{"compound": "zincblende zinc selenide", "space_group": "F-43m", "system": "fluorine substitutional on selenium, charge state +1, off-center F, free-carrier scattering neglected, defect concentration 1×10²⁰ cm⁻³", "method": "HSE06 (partly with r²SCAN force constants) + T-matrix and Boltzmann transport", "remark": "the same calculation in r2SCAN missed its lab check on dopants that give free carriers; the defect's scattering is probably a little low", "mean defect-induced phonon scattering rate at 0.5 THz [ns⁻¹]": 0.50, "mean defect-induced phonon scattering rate at 1 THz [ns⁻¹]": 18, "mean defect-induced phonon scattering rate at 1.5 THz [ns⁻¹]": 74, "mean defect-induced phonon scattering rate at 2 THz [ns⁻¹]": 65, "mean defect-induced phonon scattering rate at 3 THz [ns⁻¹]": 69}
{"compound": "the aqueous cleavage of the Al-O bond of Al(OH)2(H2O)-OAl(OH)2(H2O) (a cluster model of Al2O3) by HCl", "system": "3 further explicit waters, etchant at 1 mol/L, its parts already together, a path on which the metal first binds the new group", "method": "LC-ωPBE-D3(BJ)/SMD//B3LYP-D4", "remark": "this method missed its lab check; includes the metal's uptake of water; the metal may hold too few waters; forms with a further bridge, which can be much lower, were left out", "ΔG at 25 °C from the separated reactants to the first transition state (Al–Cl bond formation with hydrogen transfer) [kJ mol⁻¹]": -31.6, "Gibbs free energy of the intermediate (bond intact, new non-water ligand on the metal) relative to the separated reactants at 25 °C [kJ mol⁻¹]": -43.4, "ΔG(separated reactants → product complex) at 25 °C [kJ mol⁻¹]": -24.8}
{"compound": "amorphous InGaO_x (In/Ga = 1/5)", "system": "Ga atom (bonded to 5 O; to 4 O without the defect; 2.48 Å from the defect) at interstitial H (charge -1; as a hydroxyl; nearest metals Ga at 2.5 Å, Ga at 2.6 Å, Ga at 2.8 Å, Ga at 3.0 Å and Ga at 3.2 Å)", "method": "LAK on r²SCAN geometries", "remark": "such values missed their lab check; a learned potential made the glass; metals trap two of the electrons, and in HSE06 such forms are almost never as stable as charge +1; includes a lasting rearrangement of the glass; the sign means little, as η is near 1", "⁷¹Ga NMR quadrupolar coupling parameter C_Q [MHz]": -10.9}
{"compound": "amorphous In-Ga-Zn oxide (In:Ga:Zn = 2:1:2)", "system": "O atom (bonded to 2 Ga and 1 Zn; 3.17 Å from the defect) at interstitial H (charge -1; as H on metal; nearest metals Zn at 1.7 Å, Ga at 2.0 Å, Zn at 2.0 Å, Ga at 3.1 Å and Zn at 3.2 Å)", "method": "r2SCAN meta-GGA", "remark": "such values missed their lab check; a learned potential made the glass; usually not the lowest form at this charge", "oxygen-17 quadrupolar coupling C_Q [MHz]": 4.93, "EFG tensor asymmetry": 0.37}
{"compound": "α-cristobalite SiO2(101) with 4.9 single silanols per nm²", "system": "band of the O-H stretch of hydrogen-bonded OH bonded to Si (one mode per cell) at the reacting site after the step O-HfCl3* + MeNH2 → O-HfCl2(NHMe)* + HCl (earlier: HfCl4 binds at O-H and loses Cl as HCl), 1.6 nm² cell", "method": "DFT (PBEsol)", "remark": "not checked against measurements; another conformer than in r2SCAN+rVV10; the product may have lower forms; rough, from few k-points", "I_IR per cell (in-plane, x + y) [km/mol]": 2200}
{"compound": "hexagonal La2O3", "space_group": "P-3m1", "system": "N on O's site next to Sr on La's site, charge +3, spin 1/2, on the O site with 4 La at a mean 2.39 Å, about C1 symmetry, nucleus: O with 3 La at 2.36 to 2.40 Å and 1 Sr at 2.42 Å, 3.18 Å from the atom with the most spin", "method": "HSE06 hybrid DFT", "principal component of A(¹⁷O) with the smallest absolute value [MHz]": -0.16, "¹⁷O principal hyperfine coupling constant (middle by magnitude) [MHz]": -0.25, "¹⁷O principal hyperfine coupling constant (largest in magnitude) [MHz]": -3.35, "A_iso^core(¹⁷O) [MHz]": 0.60}
{"compound": "surface reaction HCl_ads + O_ads → OH_ads + Cl_ads on Ni(111)", "method": "RPBE//rev-vdW-DF2", "remark": "the path may rise further; only an estimate, as no saddle converged", "E_a relative to separately adsorbed reactants [eV]": 0.03}
{"compound": "Al(CH3)3* → Al(CH3)2* + CH3* step on a mixed Al/Sc-terminated Al3Sc(111) slab carrying 7.7 co-adsorbed Br per nm²", "system": "A = 1.16 nm²", "method": "RPBE//rev-vdW-DF2", "remark": "it binds differently on the clean surface", "E_TS(covered) − E_TS(clean), both relative to the gas phase [eV]": 2.93}
{"compound": "amorphous In-Ga-Zn oxide (In:Ga:Zn = 1:4:1)", "system": "O atom (bonded to 1 Ga and 2 Zn; 3.94 Å from the defect) at an O vacancy holding one H (charge +1; as H on metal; the missing O was bonded to 2 Ga and 1 Zn; nearest metals Ga at 1.9 Å, Ga at 1.9 Å, Zn at 2.3 Å, Zn at 3.6 Å and Zn at 3.7 Å)", "method": "r2SCAN meta-GGA", "remark": "not checked against measurements; a learned potential made the glass; without the cell's charged background, about 0.2 eV higher per unit of positive charge; with the core hole its sign may differ", "initial-state ΔBE(O 1s) vs. the O mean in the defect-free film [eV]": -0.57, "initial-state oxygen 1s core-electron binding energy minus that of the same atom without the defect [eV]": 0.09}
{"compound": "wurtzite GaN", "space_group": "P63mc", "system": "interstitial Rh, charge 0, spin 1/2, about C1 symmetry, nucleus: N with 4 Ga at 1.91 to 2.12 Å and 1 Rh at 2.29 Å, 2.29 Å from the atom with the most spin", "method": "r²SCAN on HSE06 geometries", "C_Q(¹⁴N) [MHz]": 0.92, "N↑ − N↓ in the atom's Voronoi cell [electrons]": 0.070}
{"compound": "amorphous In-Ga-Zn oxide (In:Ga:Zn = 1:1:2)", "system": "Ga atom (bonded to 4 O; 3.70 Å from the defect) at an O vacancy (charge +2; the missing O was bonded to 2 Ga and 1 Zn; nearest metals Zn at 2.6 Å, Ga at 2.9 Å, Ga at 3.0 Å, Zn at 3.1 Å and Zn at 3.2 Å)", "method": "HSE06 on r²SCAN geometries", "remark": "such values missed their lab check; a learned potential made the glass; includes a lasting rearrangement of the glass; the sign means little, as η is near 1", "⁷¹Ga NMR quadrupolar coupling parameter C_Q [MHz]": -22.3}
{"compound": "interstitial oxygen near the interface between amorphous HfO2 and the underlying amorphous InGaZnO4", "system": "1.6 Å inside amorphous InGaZnO4 from interface 1, coordinated by 1 In, 1 O and 1 Zn in the 0 charge state and by 1 Hf, 1 In and 1 Zn in the -2 state", "method": "r2SCAN meta-GGA", "remark": "one site in one model; the glass itself may hold the carrier; includes a wider rearrangement of the stack; not converged with the cell's size; the same calculation in HSE06 missed its lab check", "thermodynamic transition level ε(0/-2) relative to the valence band maximum of amorphous InGaZnO4 [eV]": 1.00}
{"compound": "an extra Rh atom in amorphous La2O3", "system": "charge 0, mean over cells' lowest sites", "method": "DD-PBE0 on r²SCAN geometries", "remark": "not checked against measurements; a learned potential made the glass; the glass settled further in some cells; an electronic state is unsure", "solution energy with a gas-phase Rh atom as reference [eV]": -2.92}
{"compound": "protolytic elimination of HF from WOF4 + H2O2 to form WO(OOH)F3 in the gas phase", "method": "ωB97M-V//ωB97X-D3(BJ)", "Eckart κ(T) for the highest transition state at T = 100 °C": 1.3, "Eckart κ(T) for the highest transition state at T = 200 °C": 1.2, "Eckart κ(T) for the highest transition state at T = 300 °C": 1.1, "Eckart κ(T) for the highest transition state at T = 400 °C": 1.1}
{"compound": "hydroxylated monoclinic HfO2(-111), with 2.3 terminal OH and 2.3 bridging OH per nm²", "system": "O atom (in CH3O3S; bonded to S, and to Hf of the surface; one of 2 alike) of reacted MeSO3H (split into CH3O3S (on Hf) and H (on O)), coverage 0.76 per nm²", "method": "r²SCAN ΔSCF on r²SCAN+rVV10 geometries", "remark": "not checked against measurements; other products may be lower", "initial-state part of the O 1s shift (relative to O bonded to S in gaseous MeSO3H) [eV]": 0.25}
{"compound": "4H-SiC", "space_group": "P63mc", "system": "Hg on Si's site, 4H polytype, charge -1, spin 1/2, on the hexagonal site of Si, about C1 symmetry", "method": "PBEsol on HSE06 geometries", "total carbon spin population [electrons]": 0.80, "total mercury spin population [electrons]": 0.11, "total silicon spin population [electrons]": 0.09}